{"formula": "Zr2TiNi2", "sg": "Pnnm", "xc": "r2SCAN", "ρ_calc [g/cc]": 6.87, "energy relative to the most stable decomposition products [meV atom⁻¹]": 54, "crystal binding energy relative to isolated atoms [eV per atom]": 5.39, "electronic density of states at the Fermi level N(EF) [per eV per atom]": 0.83}
{"formula": "Ti5NbC6", "sg": "C2/m", "xc": "r2SCAN", "ρ_calc [g/cc]": 5.42, "energy relative to the most stable decomposition products [meV atom⁻¹]": -3, "crystal binding energy relative to isolated atoms [eV per atom]": 7.24, "electronic density of states at the Fermi level N(EF) [per eV per atom]": 0.19}